Simulation summary

Formula & Case & Method & Remark & Result \\
\hline
the reaction Pt(CH3)3(Cp)* → Pt(CH2)(CH3)2(Cp)* + H* on Si-terminated PtSi(011) (axes b < a < c) precovered with 2.5 H per nm² & 1.58 nm² cell & optB88-vdW//rev-vdW-DF2 & the same calculation in rev-vdW-DF2 missed its lab check on clean surfaces' barriers; any barrier to entering the layer is left out & saddle-point energy with respect to the gaseous reactant 0.11 eV \\
H elimination from adsorbed Si₃H₈ to adsorbed SiH₃SiH₂SiH₂ on Si-terminated IrSi(011) (lattice axes b < a < c) carrying 5.1 F/nm² & 1.57 nm² cell & optB88-vdW//rev-vdW-DF2 & the same calculation in rev-vdW-DF2 missed its lab check on clean surfaces' barriers; any barrier to entering the layer is left out & saddle-point energy with respect to the gaseous reactant -0.81 eV \\
CH₃CH₂I(a) → CH₃CHI(a) + H(a) on the Mo(110) surface with a preadsorbed fluorine density of 10.7 atoms/nm² & 1.12 nm² cell & r²SCAN+rVV10//rev-vdW-DF2 & the same calculation in rev-vdW-DF2 missed its lab check on clean surfaces' barriers; the layer has a lower arrangement that the search missed; the layer rearranges into a higher form than its reference, and a lower one may exist; any barrier to entering the layer is left out & saddle-point energy with respect to the gaseous reactant 0.10 eV \\
dissociation of adsorbed HBr into adsorbed Br and H on Al-terminated Al₃Ta(110) precovered with 7.2 Br per nm² & 1.4 nm² cell & optB88-vdW//rev-vdW-DF2 & the same calculation in rev-vdW-DF2 missed its lab check on clean surfaces' barriers; the layer has a lower arrangement that the search missed; the surface itself rearranges; may include a further rebuilding of the surface; any barrier to entering the layer is left out; the saddle is mainly another motion than the bond's breaking & saddle-point energy with respect to the gaseous reactant 0.06 eV \\
reaction SiH₃OCH₃* → SiH₂OCH₃* + H* on Si-terminated ZrSi₂(021) (axes c < a < b) & - & RPBE//rev-vdW-DF2 & - & saddle-point energy with respect to the gaseous reactant 0.38 eV \\
the reaction Zn(C2H5)2* → Zn(C2H5)* + C2H5* on Ir(111) precovered with 6.8 Cl per nm² & 1.03 nm² cell & optB88-vdW//rev-vdW-DF2 & the same calculation in rev-vdW-DF2 missed its lab check on clean surfaces' barriers; the saddle is mainly another motion than the bond's breaking & saddle-point energy with respect to the gaseous reactant -1.37 eV; ETS(covered) − ETS(clean), both relative to the gas phase 0.43 eV \\
the reaction Si2Cl6* → SiCl2SiCl3* + Cl* on Si-terminated tetragonal MoSi2(112) precovered with 6.5 Cl per nm² & 1.24 nm² cell & r²SCAN+rVV10//rev-vdW-DF2 & the same calculation in rev-vdW-DF2 missed its lab check on clean surfaces' barriers; the saddle has no imaginary mode on a rigid slab; the surface itself rearranges; the layer rearranges into a higher form than its reference, and a lower one may exist; may include a further rebuilding of the surface; the barrier may be too low, as DFT didn't follow the whole path & saddle-point energy with respect to the gaseous reactant 1.21 eV \\
transfer of one hydrogen atom from N₂H₄* to the surface, leaving NH₂NH*, on Rh(211) initially covered with 1.7 Cp rings/nm² & 1.78 nm² cell & rev-vdW-DF2 & this method missed its lab check on clean surfaces' barriers; the search may have missed a lower arrangement of the layer; any barrier to entering the layer is left out & saddle-point energy with respect to the gaseous reactant -0.83 eV \\
N₂H₄* → NH₂NH* + H* on Ru(101̄5) with 2.4 nm⁻² of preadsorbed N,N'-dimethylacetamidinate & 1.69 nm² cell, Me-amd: N,N'-dimethylacetamidinate & r²SCAN+rVV10//rev-vdW-DF2 & the same calculation in rev-vdW-DF2 missed its lab check on clean surfaces' barriers; the barrier may be too high, as the path starts above the reactants' lowest state; any barrier to entering the layer is left out & saddle-point energy with respect to the gaseous reactant -0.75 eV \\
SiH₃CH₃* → CH₃* + SiH₃* on silicon-terminated C54-TiSi₂(111) with 10.3 preadsorbed Cl/nm² & 1.36 nm² cell & rev-vdW-DF2 & this method missed its lab check on clean surfaces' barriers; the layer has a lower arrangement that the search missed; the barrier may be too high, as the path starts above the reactants' lowest state; the surface itself rearranges; counts from the reactant's rearranged layer; the top may be too high, as its layer is in a higher form than the reactant's; may include a further rebuilding of the surface & saddle-point energy with respect to the gaseous reactant 2.47 eV \\
reaction Sc(N(CH3)2)3* → Sc(CH3NCH2)(N(CH3)2)2* + H* on Al/Sc-terminated Al3Sc(111) precovered with 15.3 Al per nm² & 2.03 nm² cell & RPBE//rev-vdW-DF2 & the barrier may be far too high, as the path may not begin at the reactant's lowest pose; the surface itself rearranges; only an estimate, as no saddle converged & saddle-point energy with respect to the gaseous reactant -1.02 eV; ETS(covered) − ETS(clean), both relative to the gas phase -1.19 eV \\
the reaction SiH3N(C(CH3)(NCH(CH3)2))(CH(CH3)2)* → iPr-amd* + SiH3* on Co/Si-terminated CoSi2(110) & iPr-amd: N,N'-diisopropylacetamidinate & r²SCAN+rVV10//rev-vdW-DF2 & the same calculation in rev-vdW-DF2 missed its lab check; the path may rise further; it probably has a faster way to split; only an estimate, as no saddle converged & saddle-point energy with respect to the gaseous reactant -0.98 eV \\